Computed values

DFT-HSE06 run on amorphous aluminum-nitrogen-oxygen (42.9 at.% Al, 14.3 at.% N and 42.9 at.% O), F interstitial (F_i) (remark: this method missed its lab check in oxides; a learned potential made the glass; only 3 of 6 sites gave a value) finished: trap level σ over sites (vertical transition 0 → -1, energies from Ev) = 0.25 eV
r²SCAN+rVV10 run on amorphous Hf82Lu18 oxide (remark: a learned potential made the glass) finished: isochoric specific heat capacity from harmonic phonons at 100 K = 0.115 J/g·K, isochoric specific heat capacity from harmonic phonons at 150 K = 0.170 J/g·K, isochoric specific heat capacity from harmonic phonons at 200 K = 0.212 J/g·K, isochoric specific heat capacity from harmonic phonons at 250 K = 0.244 J/g·K, isochoric specific heat capacity from harmonic phonons at room temperature = 0.267 J/g·K, isochoric specific heat capacity from harmonic phonons at 400 K = 0.296 J/g·K
r²SCAN+rVV10 run on amorphous Zn0.28Sn0.27Ga0.24In0.21Ox (remark: a learned potential made the glass) finished: density = 6.084 g/cc, Young's modulus = 106.742 GPa, average cation coordination = 5.038, bond length averaged over all bonds = 2.032 Å, E_form = -1.773 eV atom⁻¹
DFT-HSE06 run on amorphous aluminum-nitrogen (50 at.% Al and 50 at.% N), S at the N position (S_N), site-averaged (remark: this method failed its lab check in oxides; a learned potential made the glass; the carrier often lies away from the defect) finished: charge-state transition level (1+/1-) referenced to the VBM = 2.91 eV, charge-state transition level (1+/1-) under the CBM = 0.60 eV